B1 MgO, vacancy–Sc defect pair (V_Mg–Sc_Mg), charge +2, spin 3/2, about C2v symmetry, nucleus: Mg with 6 O at 2.01 to 2.24 Å, 2.24 Å from the atom with the most spin, mean of 2 alike
functional: DD-PBE0 on HSE06 geometries
remark: the isotropic part lacks core polarization
²⁵Mg isotropic hyperfine coupling constant: 1.74 MHz
²⁵Mg axial hyperfine parameter b (A∥ = a + 2b): -0.30 MHz

bond scission of adsorbed MoO(CH₂CHCH₂) that gives Mo(CH₂CHCH₂)* and O* on molybdenum (111)
functional: harmonic transition-state theory on RPBE//rev-vdW-DF2
200 °C forward rate constant, log10(k/s⁻¹): 7.8
300 °C forward rate constant, log10(k/s⁻¹): 8.8
400 °C forward rate constant, log10(k/s⁻¹): 9.6
log10 of the reverse rate constant in s⁻¹ at 300 °C, per site at unit coverages: 9.0

Cu₂O (copper oxide) (space group #224), Cl–Cl defect pair (Cl_O–Cl_O), charge -2, atom: Cu with 1 O at 2.09 Å and 6 Cu at 2.41 to 2.69 Å, bonded to the defect's own Cu
functional: DFT (r2SCAN)
ground-state q_Bader(Cu): 0.21 e
shift in the QTAIM atomic charge of Cu from its value in the defect-free crystal: -0.34 e

monoclinic HfO₂(1̄11) hydroxylated to 2.3 terminal OH/nm² and 2.3 bridging OH/nm², reaction O-H* + AlBr3 → O-AlBr2* + HBr (first ligand exchange), periodic cell with a 1.31 nm² cross section
functional: HSE06-D3(BJ)//r2SCAN+rVV10
remark: not checked against measurements; other bonds change too
ΔE from infinitely separated reactants to infinitely separated products: -2.26 eV